| Formula | System | Theory | Remark | log10 of the equilibrium fractional coverage of the molecular (non-dissociated) precursor state at 250 °C, ignoring its reactions |
|---|---|---|---|---|
| hydroxylated monoclinic HfO2(-111) surface with 2.3 terminal and 2.3 bridging OH groups per nm² | HfCl4 adsorbed on a full inhibitor layer of butanethiol (bound by BuSH + OH* → C4H9S* + H2O; 3.8 per nm²), less one molecule per cell,, 1.31 nm² periodic slab, gas held at 10 Pa | transition-state theory on optB88-vdW//r2SCAN+rVV10 | not checked against measurements; with estimated vibrations | 0.0 |
| (111)-oriented TiN terminated by a full monolayer of NH instead of the next plane of nitrogen | (cyclopentadienyl)tris(dimethylamido)hafnium adsorbed, 0.93 nm² periodic slab, gas held at 10 Pa | transition-state theory on rev-vdW-DF2//r2SCAN+rVV10 | not checked against measurements | -8.6 |
| amorphous SiO2 with 4.1×10¹⁴ OH/cm² | bis(N,N'-diisopropylacetamidinato)manganese adsorbed on a full inhibitor layer of (dimethylamino)trimethylsilane (bound by SiMe3(NMe2) + H* → SiC3H9* + C2H7N; 2.8 per nm²), less one molecule per cell,, 1.45 nm² periodic slab, gas held at 10 Pa | transition-state theory on r2SCAN+rVV10 | not checked against measurements; crowded by its periodic images; one patch of a glass that a learned potential made; the slab has a lower form; with estimated vibrations | -8.3 |